{"compound": "F⁻ attack on a Si(OH)2F-GeH3 cluster representing SiGe with Si–Ge bond rupture in aqueous medium", "system": "3 additional explicit water molecules, 1 M etchant, associative mechanism", "method": "ωB97M-V/SMD//B3LYP-D4", "remark": "this method missed its lab check; the change with temperature is unreliable; ωB97M-V's barriers for Ge and SiGe are far above those from measured etch rates", "ΔG‡ at 80 °C (maximum rise in G from the reactants or any prior minimum) [kJ/mol]": 42.0, "log10(k_Eyring/s⁻¹) per bond at 80 °C with 1 mol/L etchant": 6.7}
{"compound": "the aqueous cleavage of the Si-Si bond of SiH(OH)-SiH2 in the ring SiH(OH)(SiH2)5 (a cluster model of amorphous silicon) by HF2⁻", "system": "3 further explicit waters, etchant at 1 mol/L, associative path", "method": "ωB97M-V/SMD//B3LYP-D4", "remark": "this method missed its lab check; the change with temperature is unreliable", "ΔG‡ at 80 °C (maximum rise in G from the reactants or any prior minimum) [kJ/mol]": 62.0, "log10(k_Eyring/s⁻¹) per bond at 80 °C with 1 mol/L etchant": 3.7}
{"compound": "Si–Ge scission in SiGe by F⁻(aq) with NH4⁺(aq) (cluster model: Si(GeH3)3-GeH3)", "system": "associative mechanism, 3 additional explicit waters, preformed etchant complex at 1 mol/L", "method": "ωB97M-V/SMD//B3LYP-D4", "remark": "this method missed its lab check; the change with temperature is unreliable; ωB97M-V's barriers for Ge and SiGe are far above those from measured etch rates", "ΔG‡ at 80 °C (maximum rise in G from the reactants or any prior minimum) [kJ/mol]": 131.0, "per-bond log10 TST rate (rate in s⁻¹) for 1 M preassociated etchant at T = 80 °C": -6.5}
{"compound": "HO2⁻ attack on the Ti-N bond of Ti(OH)3-NH2 in water, with the O-O bond of HO2⁻ kept intact (cluster model of an oxidised Ti nitride surface)", "system": "3 additional explicit water molecules, 1 M etchant, pathway in which the metal first binds the incoming group", "method": "ωB97M-V/SMD//B3LYP-D4", "remark": "this method missed its lab check; the change with temperature is unreliable; the metal has fewer neighbors than in many solids, so may react far more easily than its film; the metal may hold too few waters; ωB97M-V's barriers on metals are below measured ones", "ΔG‡ at 80 °C (maximum rise in G from the reactants or any prior minimum) [kJ/mol]": 23.7, "log10(k_Eyring/s⁻¹) per bond at 80 °C with 1 mol/L etchant": 9.4}
{"compound": "aqueous cleavage of the Si-N bond of SiCl(OH)2-NHSiH3 (a cluster model of nitride with leftover Cl) by water (helped by NH3)", "system": "3 additional explicit water molecules, 1 M etchant, associative mechanism", "method": "ωB97M-V/SMD//B3LYP-D4", "remark": "this method missed its lab check; the change with temperature is unreliable; ωB97M-V's Si-N barriers are far below those from measured etch rates", "ΔG‡ at 80 °C (maximum rise in G from the reactants or any prior minimum) [kJ/mol]": 78.0, "log10(k_Eyring/s⁻¹) per bond at 80 °C with 1 mol/L etchant": 1.3}
{"compound": "Si(SiH3)2F-H + H2O2 + NH3 reaction in water oxidizing the Si-H bond (silicon cluster model)", "system": "1 mol dm⁻³ preassociated etchant, 3 further water molecules treated explicitly, oxidation in more than one elementary step", "method": "ωB97M-V/SMD//B3LYP-D4", "remark": "this method missed its lab check; the change with temperature is unreliable; probably too high, as this functional overestimates saddles with a long O-O bond", "ΔG‡ at 80 °C (maximum rise in G from the reactants or any prior minimum) [kJ/mol]": 77.9, "per-bond log10 TST rate (rate in s⁻¹) for 1 M preassociated etchant at T = 80 °C": 1.3}